Crystal  Space group  System  Theory  Remark  Result
Na4NiPtSe4  Cm  -  DFT-HSE06  -  calculated VBM–CBM gap 1.68 eV
Pb2SnMg2Se5  I4mm  -  HSE12s  -  calculated VBM–CBM gap 0.94 eV
Y5AgIn4  P4/mmm  -  PET-OMat-S (machine-learned potential)  -  bulk modulus B0 58 GPa
CuMnO2  P-1  uniaxial [100] strain of -0.5%  PBEsol+U  -  magnetic moment per atom 0.00 Bohr magnetons per atom
C8H12O4  P-1  at 6 GPa  rVV10  -  calculated minimum vertical band gap 3.026 eV
C7H5N3S6  P-1  -  DFT (LDA)  doubtful  CBM effective mass 1.97 m_e
bismuth oxyselenide  I4/mmm  [001]–[100] shear strain: +1.5%  LAK  -  calculated minimum vertical band gap 1.740 eV
NaBeAs  P63/mmc  +2% biaxial strain in the (10-10) plane  DFT-PBEsol  -  calculated VBM–CBM gap 1.13 eV
Nb10Sn7  P-31m  -  DFT-PBEsol  -  C33 250.8 GPa; C44 53.20 GPa; VRH Poisson's ratio 0.327; aggregate compressional wave velocity VP 5.194 km s⁻¹; transverse wave speed cT in a polycrystalline solid 2.635 km s⁻¹; Debye temperature from elastic constants 328.5 K
AgPdNiGa  Pmmm  -  DFT-HSE06  -  density of states within about 0.2 eV of the Fermi energy 0.169 states/eV per atom
CdLaAu2Zn2  P-3m1  -  r2SCAN+SOC  -  density of states within about 0.2 eV of the Fermi energy 0.509 states/eV per atom
TaCoSe2  P21/c  under 6 GPa  r2SCAN+D3(BJ)  -  density of states within about 0.4 eV of the Fermi energy 0.609 states/eV per atom